Crystal & Space group & System & Method & Remark & Result \\
\hline
VPt3S3Se5 & Cm & N substituting for S (site 1 of 3), 16.7% N & r2SCAN+D3(BJ) & - & density of electronic states g(E) within roughly 0.4 eV on either side of the Fermi level 0.236 states/eV per atom; spin polarisation of the electronic states near the Fermi level 36.71 %; total spin moment per cell 1.446 μ_B; highest spin moment of any atom 1.083 μ_B \\
orthorhombic Ca$_{2}$VN$_{3}$ & Cmc2$_{1}$ & C$_{N}$ (4-fold site), 1/18 substitution & r²SCAN & - & total spin moment per cell 1 μ_B; highest spin moment of any atom 0.381 μ_B \\
TiCo4Au & F-43m & Cu substituting for Au, 1 in 4 & PBEsol & - & density of electronic states g(E) within roughly 0.4 eV on either side of the Fermi level 1.269 states/eV per atom; spin polarisation of the electronic states near the Fermi level -57.87 %; highest spin moment of any atom 1.270 μ_B \\
tetragonal Cu$_{8}$In & I4/mmm & (100) face, film 15.5 angstroms in thickness & r²SCAN & - & surface energy 1.60 J m⁻² \\
hexagonal Hf$_{5}$Ge$_{3}$N & P6$_{3}$/mcm & C$_{i}^{0}$, 36-atom host supercell, chemical potentials taken from the elemental phases & vdW-DF3-opt2 & doubtful: it includes the strain energy of another functional's geometry & formation enthalpy 1.73 eV \\
V4CrMn & P4/mmm & - & MACE-MPA-0 (machine-learned potential) & - & lowest optical-branch frequency at the BZ center (negative for an imaginary mode) 115.0 1/cm \\
rhombohedral ScHfN$_{2}$ & R$\bar{3}$m & (11$\bar{2}$0) face, film 4.8 angstroms in thickness & HSE12s & - & electron work function 2.82 eV \\
orthorhombic MgY$_{2}$Rh$_{4}$P$_{3}$ & C222 & Lu$_{Y}$, 1/6 substitution & PBEsol & doubtful: it relaxed to a cell whose proportions differ from the given one's by over 8% & substitution energy E$_{sub}$ 0.26 eV \\